Crystal & Case & Theory & Remark & Binding energy of NH at the defect relative to a free NH radical (positive if bound), same charge +1 before and after [eV] & E$_{bind}$ (> 0 for bound) with respect to free NH•, E$_{F}$ at VBM(In$_{0.5}$Ga$_{0.5}$As) [eV] & Energy released on binding a free NH radical, Fermi level at the middle of the In$_{0.5}$Ga$_{0.5}$As band gap [eV] & NH removal energy to a free NH radical with E$_{F}$ at the In$_{0.5}$Ga$_{0.5}$As conduction-band minimum [eV] \\
\hline
As vacancy with added NH near the interface of Al2O3 on As-terminated In0.5Ga0.5As(001) & in the In$_{0.5}$Ga$_{0.5}$As, 1.1 Å away from interface 1 with Al$_{2}$O$_{3}$, top (001) face, arsenic termination & hybrid DFT (HSE06) & one site in one model; not checked against measurements & 4.87 & 4.54 & 4.87 & 4.87 \\